Simulation summary

crystal  space group  case  method  result
NiAlP  F-43m  -  DFT-r2SCAN  density of states within about 0.2 eV of the Fermi level 0.148 states/eV per atom
orthorhombic Ge₅La  Immm  (100) in-plane biaxial strain of +0.75%  DFT-PBEsol  density of states within about 0.2 eV of the Fermi level 0.434 states/eV per atom; energy relative to the unstrained cell 0.981 meV/atom; mean in-plane stress, positive in tension 1.015 GPa
trigonal CFeSe₂Ta  P3m1  -  HSE06+D3(BJ)  density of states within about 0.2 eV of the Fermi level 0.242 states/eV per atom; shear modulus (Hill average) 52.41 GPa; Young's modulus (Hill average) 130.9 GPa; elastic constant C11 239.3 GPa; elastic constant C12 59.83 GPa; elastic constant C13 44.32 GPa
cubic Ir₃Ru  Pm3̄m  -  DFT-HSE06  density of states within about 0.2 eV of the Fermi level 0.631 states/eV per atom; mean Fermi velocity 7.753 10⁵ m/s
tetragonal MgN₂Ta  I4₁/amd  -  MN15-L  density of states within about 0.2 eV of the Fermi level 0.197 states/eV per atom
cubic CuPdTi₆  Pm3̄  -  DFT-PBEsol  density of states within about 0.2 eV of the Fermi level 1.294 states/eV per atom; shear modulus (Hill average) 48.53 GPa; Young's modulus (Hill average) 130.6 GPa; elastic constant C11 230.7 GPa; elastic constant C12 96.37 GPa; elastic constant C44 38.95 GPa
orthorhombic AlNi₂Y₂  Immm  -  DFT-PBEsol  density of states within about 0.2 eV of the Fermi level 0.743 states/eV per atom
rhombohedral ordered YTe₀.₅Se₀.₅  R3m  ε_[112̄0] = +0.75%, uniaxial  DFT-HSE06  density of states within about 0.2 eV of the Fermi level 0.105 states/eV per atom; energy relative to the unstrained cell 0.409 meV/atom; uniaxial stress, positive in tension 0.662 GPa
hexagonal SrZn₂  P6/mmm  -  DFT-HSE06  density of states within about 0.2 eV of the Fermi level 0.613 states/eV per atom; mean Fermi velocity 6.703 10⁵ m/s
rhombohedral GaLa₂Ni  R3m  -  r2SCAN+SOC  density of states within about 0.2 eV of the Fermi level 0.989 states/eV per atom; mean Fermi velocity 2.416 10⁵ m/s
tetragonal Ag₅Rh  P4/mmm  -  HSEsol  density of states within about 0.2 eV of the Fermi level 0.335 states/eV per atom; spin polarisation near the Fermi level -32.49 %; largest spin moment on one atom 1.253 μB
tetragonal AlRu₂Sc₃  P4/mmm  -  DFT-HSE06  density of states within about 0.2 eV of the Fermi level 0.373 states/eV per atom
tetragonal AlV₂  I4/mmm  -  DFT-r2SCAN  density of states within about 0.2 eV of the Fermi level 0.831 states/eV per atom; mean Fermi velocity 3.020 10⁵ m/s
rhombohedral Al₂NiRh  R3m  using the NiAgAl₂ cell parameters  DFT-HSE06  density of states within about 0.2 eV of the Fermi level 0.410 states/eV per atom; mean Fermi velocity 5.649 10⁵ m/s
rhombohedral CdCu₂MgO₄  R3m  -  DFT-PBEsol  density of states within about 0.2 eV of the Fermi level 0.610 states/eV per atom; spin polarisation near the Fermi level -20.52 %; largest spin moment on one atom 0.409 μB
trigonal Ta₅W₄  P3̄m1  -  DFT-r2SCAN  density of states within about 0.2 eV of the Fermi level 0.801 states/eV per atom